[r²SCAN+U] spinel manganese gallium oxide: density = 5.68 g/cm³, energy above competing phases = -48 meV/atom
[r²SCAN] Ta3NbN4 (P-6m2), (11-20) surface: surface energy = 3.25 J/m²
[r²SCAN] hexagonal AlCa₆P₅ (P6₃/mcm): volume = 27.4 Å³ per atom
[r²SCAN+U+rVV10] trigonal MoMn₅O₁₃ (P3̄) (remark: the magnetic order is undecided): net moment = 0.79 μB per atom
[r²SCAN+U+rVV10] monoclinic VTiO₄ (C2/m): energy of formation = -2.87 eV per atom
[r²SCAN] KAgGaAlO4 (Pc), (011) surface: surface energy = 0.98 J/m²
[r²SCAN+rVV10] D019 Ir₃W (P6₃/mmc): energy of formation = -0.37 eV per atom
[r²SCAN] CIPS (copper indium phosphorus sulfide) (Cc): density = 3.26 g/cm³, energy above competing phases = 0 meV/atom, cohesive energy = 3.51 eV/atom
[r²SCAN] orthorhombic TaRbTeO₆(001) surface (Imma) (remark: may be polar): surface energy = 1.21 J/m²
[r²SCAN] tetragonal Al₃Si₇C₈N₂ (P4̄m2), Cu in dilute solid solution: heat of solution of Cu = 0.84 eV, heat of solution of Cu at saturation = 1.00 eV, change of volume by one atom of Cu = 6.5 Å³, excess of the heat at saturation over that from the element = 0.16 eV
[r²SCAN+rVV10] monoclinic AgY₃Na₂Te₆ (C2/m): bulk modulus = 40 GPa
[HSE] cubic Lu₂PbS₄ (Fd3̄m): calculated band gap = 2.69 eV
[r²SCAN+D4] trigonal GaSCl(0001) surface (P3c1): surface energy = 0.13 J/m²
[r²SCAN] rhombohedral IrAgO₂(0001) surface (R3̄m): surface energy = 0.86 J/m²
[r²SCAN] tetragonal Os₂ThP₂(103) surface (P4/nmm): surface energy = 1.61 J/m²
[DD-r²SCANH with spin-orbit coupling] monoclinic Hf₃Ca₂O₈ (C2/m): excess of the least direct gap over the band gap by DD-r2SCANH = 0.14 eV